Compound, Space group, System, Functional, Remark, Result
MgCdInBi, "Pmmm, #47", uniaxial strain ∥ [001]: -0.8%, HSE06, -, average DOS within approximately ±0.2 eV of the Fermi level 0.335 states/eV per atom; Fermi-surface average of vF 10.19 10⁵ m/s
Ti4V, "I4/m, #87", -, r2SCAN+rVV10, -, average DOS within approximately ±0.2 eV of the Fermi level 1.864 states/eV per atom
Ge6SiC, "P3m1, #156", "(0001) biaxial strain, ε = +1.5%", r2SCAN, -, average DOS within approximately ±0.2 eV of the Fermi level 0.059 states/eV per atom; strain energy per atom 5.347 meV per atom; average in-plane stress (tensile positive) 2.816 GPa
CdNSe3, R-3, -, LDA, -, average DOS within approximately ±0.2 eV of the Fermi level 0.182 states/eV per atom
FeCo2Ga, "Fm-3m, #225", uniaxial strain ∥ [111]: +1.5%, HSE06, -, average DOS within approximately ±0.2 eV of the Fermi level 0.622 states/eV per atom; electron spin polarization in an energy window around EF -62.10 %; largest atomic spin magnetic moment 3.266 μ_B; strain energy per atom 2.145 meV per atom; σ_uniaxial (tensile > 0) 3.646 GPa
NiLi7, Fm-3m, on the lattice of NiAg7, HSE06, "doubtful: the cells may be in different spin or electronic states, so their differences needn't come from the stated change", average DOS within approximately ±0.2 eV of the Fermi level 0.380 states/eV per atom
antiperovskite Ni3ZnC, -, "(001) biaxial strain, ε = +0.8%", r2SCAN, -, average DOS within approximately ±0.2 eV of the Fermi level 0.916 states/eV per atom; strain energy per atom 1.713 meV per atom; average in-plane stress (tensile positive) 3.205 GPa
1T-nickel ditelluride, "P-3m1, #164", -, rMS-RPBEl, -, average DOS within approximately ±0.2 eV of the Fermi level 0.523 states/eV per atom; Fermi-surface average of vF 5.978 10⁵ m/s
BaPdSi3, "I4mm, #107", -, AM05, -, average DOS within approximately ±0.2 eV of the Fermi level 0.365 states/eV per atom
Hf4CB3, "P4/mmm, #123", -, LDA, -, average DOS within approximately ±0.2 eV of the Fermi level 0.406 states/eV per atom
HfAuLi2, "F-43m, #216", -, PBEsol, -, average DOS within approximately ±0.2 eV of the Fermi level 1.235 states/eV per atom; Fermi-surface average of vF 1.431 10⁵ m/s
RuAl (ruthenium aluminide), "I41/amd, #141", in the unit cell of RuPt, HSE06, -, average DOS within approximately ±0.2 eV of the Fermi level 0.813 states/eV per atom; Fermi-surface average of vF 3.518 10⁵ m/s
SrPt5, "P6/mmm, #191", "biaxially strained by +2.4% in the (10-10) plane, cell otherwise fixed", LAK, -, average DOS within approximately ±0.2 eV of the Fermi level 0.611 states/eV per atom
ZrCuPdAl, "F-43m, #216", -, r2SCAN, -, average DOS within approximately ±0.2 eV of the Fermi level 0.385 states/eV per atom; Fermi-surface average of vF 4.654 10⁵ m/s; direction-averaged Drude plasma frequency 3.823 eV; directionally averaged resistivity–mean free path product 17.36 10⁻¹⁶ Ω m²
NbSi4C5, "P3m1, #156", -, r2SCAN, -, average DOS within approximately ±0.2 eV of the Fermi level 0.314 states/eV per atom
CoRh2Ni, "I-4m2, #119", -, rMS-RPBEl, -, average DOS within approximately ±0.2 eV of the Fermi level 1.413 states/eV per atom; Fermi-surface average of vF 2.387 10⁵ m/s; electron spin polarization in an energy window around EF -2.13 %; largest atomic spin magnetic moment 2.015 μ_B